Computed values

- HfSiO4 [I41/amd], (110) surface, 11.7 Å film: PBE0@PBE calculated E_g (direct) 7.042 eV
- W2Mo2SeTe7 [No. 6], neutral vacancy on the Te sublattice (site 5 of 7), 24-atom cell: rVV10 near-Fermi-level density of states (DOS, window half-width ≈ 0.4 eV) 0.420 states/eV per atom
- InGaBi2 [P-4m2], (001) surface, 14.2 Å film: PBEsol (remark: doubtful: it includes the strain energy of another functional's geometry) γ_surf 0.32 J m⁻²
- ordered Ge0.25Si0.75(11-20) slab [No. 156], 7.7 Å film, hydrogen-capped: PBEsol electron affinity χ 3.23 eV
- vanadium(IV) selenide, ultrathin sheet: PBEsol (remark: doubtful) maximum spin magnetic moment on a single atom 0.460 μ_B
- FeCo2Sn3 [No. 51]: PBEsol (remark: doubtful: it includes the strain energy of another functional's geometry) heat of formation -0.11 eV atom⁻¹
- 1T-titanium(IV) selenide, ultrathin sheet, 2 layers: LDA near-Fermi-level density of states (DOS, window half-width ≈ 0.2 eV) 0.297 states/eV per atom
- CdSnTe3 [No. 160]: PBE near-Fermi-level density of states (DOS, window half-width ≈ 0.2 eV) 0.552 states/eV per atom
- ordered Mg0.4Zn0.6O [No. 8]: PBE+D3(BJ) (remark: doubtful: it includes the strain energy of another functional's geometry) heat of formation -1.93 eV atom⁻¹
- δ-WN [P-6m2]: r2SCAN total density of states (TDOS) at E_F 0.484 states/eV per atom, average v_F 7.397 10⁵ m/s
- SnPtS4 [No. 12]: r²SCAN+D3(BJ) average electron effective mass 0.44 m_0
- WC-type niobium(III) nitride, under -0.5% of biaxial strain in the (0001) plane: r2SCAN near-Fermi-level density of states (DOS, window half-width ≈ 0.4 eV) 0.101 states/eV per atom